antiparallel bilayer of GaS on H-MoTe2 in AbA BaaB stacking, stacking order: bottom → top, anions: uppercase, in-plane lattices: strained to match | DFT (LDA) (remark: not checked against measurements) | vertical separation between the closest atomic planes of neighboring layers 3.203 Å | dipole potential step (upper vacuum relative to lower vacuum) -0.1 mV | wavenumber of the rigid-layer shear mode 17.3 cm^-1 | layer-breathing phonon frequency with the layers treated as rigid 28.9 cm^-1
AbA BcB-stacked WSe₂ bilayer at 0° twist, registry given bottom first, anions in caps | optB86b-vdW (remark: not checked against measurements; sensitive to the choice of valence shells) | vertical separation between the closest atomic planes of neighboring layers 3.198 Å
a bilayer of α-In2Se3-type Ga2Se3 (fourfold side down) in AbBcA BaAcB stacking, sites lettered from the bottom, anions in capitals | DFT (LDA) (remark: not checked against measurements; rough, as the gap is nearly or fully closed) | vertical separation between the closest atomic planes of neighboring layers 3.051 Å | dipole potential step (upper vacuum relative to lower vacuum) -2147.1 mV | wavenumber of the rigid-layer shear mode 13.1 cm^-1 | layer-breathing phonon frequency with the layers treated as rigid 23.3 cm^-1
an antiparallel bilayer of PtSe2 on HfSe2 in AbC AcB stacking, sites lettered from the bottom, anions in capitals, strained to a common lattice | DFT (LDA) (remark: not checked against measurements) | vertical separation between the closest atomic planes of neighboring layers 2.879 Å | dipole potential step (upper vacuum relative to lower vacuum) -29.6 mV | wavenumber of the rigid-layer shear mode 15.3 cm^-1 | layer-breathing phonon frequency with the layers treated as rigid 30.2 cm^-1
AbA BcB-stacked MoSe₂ bilayer at 0° twist, εxx = εyy = -2%, atomic planes listed from the bottom, A/B/C for anions and a/b/c for cations | r2SCAN+rVV10 (remark: not checked against measurements) | vertical separation between the closest atomic planes of neighboring layers 3.302 Å | dipole potential step (upper vacuum relative to lower vacuum) -40.8 mV | wavenumber of the rigid-layer shear mode 15.7 cm^-1 | layer-breathing phonon frequency with the layers treated as rigid 27.9 cm^-1 | valence band splitting at the K point (top two bands) 44 meV | difference in mean electrostatic potential at the atomic sites (upper layer minus lower) -38.7 mV
an antiparallel bilayer of HfSe2 in AbC AcB stacking, at +4% biaxial strain, sites lettered from the bottom, anions in capitals | optB86b-vdW (remark: not checked against measurements; sensitive to the choice of valence shells) | vertical separation between the closest atomic planes of neighboring layers 3.122 Å
an antiparallel bilayer of MoSe2 on WSe2 in AbA BaB stacking, sites lettered from the bottom, anions in capitals, strained to a common lattice | rev-vdW-DF2 (remark: not checked against measurements; sensitive to the choice of valence shells) | vertical separation between the closest atomic planes of neighboring layers 3.170 Å
bilayer α-In₂Se₃ with oppositely polarized layers (tetrahedral sides outward) in AbBcA BaCcB registry, εxx = εyy = -4%, atomic planes listed from the bottom, A/B/C for anions and a/b/c for cations | DFT (LDA) (remark: not checked against measurements; a layer's own planes slip at some shifts, so it may keep its form only by symmetry) | vertical separation between the closest atomic planes of neighboring layers 2.884 Å | dipole potential step (upper vacuum relative to lower vacuum) 27.0 mV | wavenumber of the rigid-layer shear mode 12.3 cm^-1 | layer-breathing phonon frequency with the layers treated as rigid 22.3 cm^-1 | difference in mean electrostatic potential at the atomic sites (upper layer minus lower) 28.5 mV
antiparallel PtS₂/HfS₂ heterobilayer with AbC AcB stacking (PtS₂ on top), stacking order: bottom → top, anions: uppercase, in-plane lattices: strained to match | r2SCAN+rVV10 (remark: not checked against measurements) | vertical separation between the closest atomic planes of neighboring layers 3.024 Å | dipole potential step (upper vacuum relative to lower vacuum) -41.3 mV | wavenumber of the rigid-layer shear mode 16.1 cm^-1 | layer-breathing phonon frequency with the layers treated as rigid 30.9 cm^-1 | sheet density of electrons donated by the lower layer to the upper layer 1.19 ×10¹² cm⁻²
a bilayer of WSSe (S-W-Se from the bottom) in AbA BaB stacking, sites lettered from the bottom, anions in capitals | r2SCAN+rVV10 | vertical separation between the closest atomic planes of neighboring layers 3.202 Å | wavenumber of the rigid-layer shear mode 15.8 cm^-1 | layer-breathing phonon frequency with the layers treated as rigid 27.8 cm^-1
antiparallel bilayer of GaSe-type AlS on H-MoTe2 in AbA BaaB stacking, stacking order: bottom → top, anions: uppercase, in-plane lattices: strained to match | r2SCAN+rVV10 (remark: not checked against measurements) | vertical separation between the closest atomic planes of neighboring layers 3.455 Å | dipole potential step (upper vacuum relative to lower vacuum) 60.0 mV | wavenumber of the rigid-layer shear mode 17.5 cm^-1 | layer-breathing phonon frequency with the layers treated as rigid 32.8 cm^-1 | sheet density of electrons donated by the lower layer to the upper layer -1.09 ×10¹² cm⁻²
an antiparallel bilayer of SnS2 on HfS2 in AbC AcB stacking, sites lettered from the bottom, anions in capitals, strained to a common lattice | rev-vdW-DF2 (remark: not checked against measurements; sensitive to the choice of valence shells) | vertical separation between the closest atomic planes of neighboring layers 2.966 Å
antiparallel bilayer of CdI2-type ZnCl2 on H-MoTe2 in AbA BaC stacking, stacking order: bottom → top, anions: uppercase, in-plane lattices: strained to match | r2SCAN+rVV10 (remark: not checked against measurements) | vertical separation between the closest atomic planes of neighboring layers 3.429 Å | dipole potential step (upper vacuum relative to lower vacuum) 127.6 mV | wavenumber of the rigid-layer shear mode 15.3 cm^-1 | layer-breathing phonon frequency with the layers treated as rigid 30.2 cm^-1 | sheet density of electrons donated by the lower layer to the upper layer -2.73 ×10¹² cm⁻²
WSSe/WSe₂ heterobilayer with AbA BcB stacking (top layer S-W-Se from the bottom up), stacking order: bottom → top, anions: uppercase, in-plane lattices: strained to match | r2SCAN+rVV10 (remark: not checked against measurements) | vertical separation between the closest atomic planes of neighboring layers 3.168 Å | dipole potential step (upper vacuum relative to lower vacuum) 584.8 mV | wavenumber of the rigid-layer shear mode 15.5 cm^-1 | layer-breathing phonon frequency with the layers treated as rigid 25.9 cm^-1 | sheet density of electrons donated by the lower layer to the upper layer 3.85 ×10¹² cm⁻²
a parallel bilayer of WS2 in AbA BcB stacking, at -2% biaxial strain, sites lettered from the bottom, anions in capitals | DFT (LDA) (remark: not checked against measurements) | vertical separation between the closest atomic planes of neighboring layers 2.969 Å | dipole potential step (upper vacuum relative to lower vacuum) -70.4 mV | wavenumber of the rigid-layer shear mode 19.1 cm^-1 | layer-breathing phonon frequency with the layers treated as rigid 28.7 cm^-1 | valence band splitting at the K point (top two bands) 80 meV | difference in mean electrostatic potential at the atomic sites (upper layer minus lower) -67.6 mV
parallel bilayer of boron phosphide on WS2 in AbA Bc stacking, stacking order: bottom → top, anions: uppercase, in-plane lattices: strained to match | optB86b-vdW (remark: not checked against measurements; sensitive to the choice of valence shells) | vertical separation between the closest atomic planes of neighboring layers 3.290 Å
parallel two-layer stack with HfS₂ (AbC) below and PtSe₂ (AbC) above, stacking order: bottom → top, anions: uppercase, in-plane lattices: strained to match | r2SCAN+rVV10 (remark: not checked against measurements) | vertical separation between the closest atomic planes of neighboring layers 3.054 Å | dipole potential step (upper vacuum relative to lower vacuum) -45.1 mV | wavenumber of the rigid-layer shear mode 15.6 cm^-1 | layer-breathing phonon frequency with the layers treated as rigid 27.1 cm^-1 | sheet density of electrons donated by the lower layer to the upper layer 1.38 ×10¹² cm⁻²
antiparallel-stacked HfS₂ bilayer in the AbC AcB configuration, εxx = εyy = +2%, atomic planes listed from the bottom, A/B/C for anions and a/b/c for cations | rev-vdW-DF2 (remark: not checked against measurements; sensitive to the choice of valence shells) | vertical separation between the closest atomic planes of neighboring layers 3.030 Å
bilayer of WSSe (S-W-Se from the bottom) on MoSSe (Se-Mo-S from the bottom) in AbA BcB stacking, stacking order: bottom → top, anions: uppercase, in-plane lattices: strained to match | rev-vdW-DF2 (remark: not checked against measurements; sensitive to the choice of valence shells) | vertical separation between the closest atomic planes of neighboring layers 2.995 Å
antiparallel SnSe₂/HfSe₂ heterobilayer with AbC AcB stacking (SnSe₂ on top), stacking order: bottom → top, anions: uppercase, in-plane lattices: strained to match | DFT (LDA) (remark: not checked against measurements) | vertical separation between the closest atomic planes of neighboring layers 2.875 Å | dipole potential step (upper vacuum relative to lower vacuum) 59.6 mV | wavenumber of the rigid-layer shear mode 15.6 cm^-1 | layer-breathing phonon frequency with the layers treated as rigid 30.3 cm^-1
antiparallel SnS₂/ZrS₂ heterobilayer with AbC AcB stacking (SnS₂ on top), stacking order: bottom → top, anions: uppercase, in-plane lattices: strained to match | DFT (LDA) (remark: not checked against measurements) | vertical separation between the closest atomic planes of neighboring layers 2.774 Å | dipole potential step (upper vacuum relative to lower vacuum) 58.3 mV | wavenumber of the rigid-layer shear mode 21.5 cm^-1 | layer-breathing phonon frequency with the layers treated as rigid 40.9 cm^-1
a parallel bilayer of MoS2 in AbA BcB stacking, at -2% biaxial strain, sites lettered from the bottom, anions in capitals | rev-vdW-DF2 (remark: not checked against measurements; sensitive to the choice of valence shells) | vertical separation between the closest atomic planes of neighboring layers 3.053 Å
an antiparallel bilayer of PtS2 in AbC AcB stacking, at -2% biaxial strain, sites lettered from the bottom, anions in capitals | DFT (LDA) (remark: not checked against measurements) | vertical separation between the closest atomic planes of neighboring layers 2.691 Å | dipole potential step (upper vacuum relative to lower vacuum) 137.6 mV | wavenumber of the rigid-layer shear mode 22.3 cm^-1 | layer-breathing phonon frequency with the layers treated as rigid 31.4 cm^-1 | difference in mean electrostatic potential at the atomic sites (upper layer minus lower) 127.8 mV
AbBcBbA BcCaCcB-stacked bilayer MoSi₂N₄ with parallel layer orientation, registry given bottom first, anions in caps | rev-vdW-DF2 (remark: not checked against measurements; sensitive to the choice of valence shells) | vertical separation between the closest atomic planes of neighboring layers 2.996 Å
antiparallel-stacked SnSe₂ bilayer in the AbC AcB configuration, under 2 GPa of vertical compressive stress, atomic planes lettered upward, capitals mark anions | optB86b-vdW (remark: not checked against measurements; sensitive to the choice of valence shells) | vertical separation between the closest atomic planes of neighboring layers 2.620 Å
a parallel bilayer of CdBr2 on InSe in AbbA BcA stacking, sites lettered from the bottom, anions in capitals, strained to a common lattice | DFT (LDA) (remark: not checked against measurements) | vertical separation between the closest atomic planes of neighboring layers 2.994 Å | dipole potential step (upper vacuum relative to lower vacuum) 79.9 mV | wavenumber of the rigid-layer shear mode 13.2 cm^-1 | layer-breathing phonon frequency with the layers treated as rigid 25.6 cm^-1
bilayer H-MoTe₂ with 3R-type AbA BcB stacking, under 1 GPa of vertical compressive stress, atomic planes lettered upward, capitals mark anions | optB86b-vdW (remark: not checked against measurements; sensitive to the choice of valence shells) | vertical separation between the closest atomic planes of neighboring layers 3.303 Å
a bilayer of α-In2Se3-type In2S3 (fourfold side down) in AbBcA CbBaC stacking, sites lettered from the bottom, anions in capitals | r2SCAN+rVV10 (remark: rough, as the gap is nearly or fully closed; a layer's own planes slip at some shifts, so it may keep its form only by symmetry) | vertical separation between the closest atomic planes of neighboring layers 3.004 Å | wavenumber of the rigid-layer shear mode 15.0 cm^-1 | layer-breathing phonon frequency with the layers treated as rigid 25.6 cm^-1
an antiparallel bilayer of InSe in AbbA BaaB stacking, sites lettered from the bottom, anions in capitals | rev-vdW-DF2 (remark: not checked against measurements; sensitive to the choice of valence shells) | vertical separation between the closest atomic planes of neighboring layers 3.075 Å
parallel bilayer of HfS2 on H-MoTe2 in AbA BcA stacking, stacking order: bottom → top, anions: uppercase, in-plane lattices: strained to match | r2SCAN+rVV10 (remark: not checked against measurements; rough, as the gap is nearly or fully closed) | vertical separation between the closest atomic planes of neighboring layers 3.277 Å | dipole potential step (upper vacuum relative to lower vacuum) -110.6 mV | wavenumber of the rigid-layer shear mode 15.3 cm^-1 | layer-breathing phonon frequency with the layers treated as rigid 28.5 cm^-1 | sheet density of electrons donated by the lower layer to the upper layer 3.78 ×10¹² cm⁻²
bilayer MoSe₂ (bottom)/MoSSe (top, S-Mo-Se going up) with stacking sequence AbA BaB, stacking order: bottom → top, anions: uppercase, in-plane lattices: strained to match | rev-vdW-DF2 (remark: not checked against measurements; sensitive to the choice of valence shells) | vertical separation between the closest atomic planes of neighboring layers 3.091 Å
antiparallel-stacked ZrSe₂ bilayer in the AbC AcB configuration, registry given bottom first, anions in caps | r2SCAN+rVV10 | vertical separation between the closest atomic planes of neighboring layers 3.164 Å | wavenumber of the rigid-layer shear mode 13.3 cm^-1 | layer-breathing phonon frequency with the layers treated as rigid 30.8 cm^-1